First-principles data

AlN (10-10) facet with one Al–NH<sub>2</sub> bond per top Al and one N–H bond per top N, reaction N-H* + Ti(NMe2)4 → N-Ti(NMe2)3* + HNMe2 (first ligand exchange), 0.93 nm² cell
functional: transition-state theory on r2SCAN+rVV10
remark: this method missed its lab check on barriers; other bonds change too; the products lie above the transition state
log10 k for the surface reaction of the adsorbed reactant (k in s⁻¹, 100 °C): 4.6
log10 k for the surface reaction of the adsorbed reactant (k in s⁻¹, 200 °C): 6.1
log10 k for the surface reaction of the adsorbed reactant (k in s⁻¹, 300 °C): 7.0
log10 k for the surface reaction of the adsorbed reactant (k in s⁻¹, 400 °C): 7.6

β-Si<sub>3</sub>N<sub>4</sub>(0001) with respective NH<sub>2</sub> and NH surface densities of 6.0 and 6.0 nm⁻², reaction N-GaMe2* + N2H4 → N-GaMe(NHNH2)* + CH4 (co-reactant's ligand exchange; following N-H* + GaMe3 → N-GaMe2* + CH4; the grafted Ga is bonded to one N and one NH2 of the surface), 1.50 nm² cell
functional: rev-vdW-DF2//r2SCAN+rVV10
remark: not checked against measurements
energy change on reactant adsorption (adsorbed minus separated): -0.54 eV
reaction energy from separated reactants to separated products: -0.65 eV
reaction energy at the best site found, after byproduct desorption and relative to the separated reactants: -1.10 eV
ΔE<sub>rxn</sub> from separated reactants to products still adsorbed on the surface: -0.81 eV
desorption energy of the gaseous byproduct: 0.16 eV

gaseous Cu(nacnac)(N2), name: (N,N'-dimethyl-2,4-pentanediiminato)(dinitrogen)copper
functional: ωB97M-V//ωB97X-D3(BJ)
remark: not checked against measurements
ionization energy without geometry relaxation: 6.61 eV
first adiabatic ionization energy: 6.47 eV

(110) face of bare tungsten, ordered monolayer of the carboxylic acid C12H25NO2 (R-COOH → RCOO* + ½ H2, R = 11-aminoundecyl), 4.72 molecules per nm², 1 per cell
functional: optB88-vdW on rev-vdW-DF2 geometries
remark: this kind of calculation missed its lab check; such changes were mostly too negative; noisy by about 0.05 eV; a carboxylate has bent over, and binds through its carbon too
overlayer-induced change in work function ΔW: -1.87 eV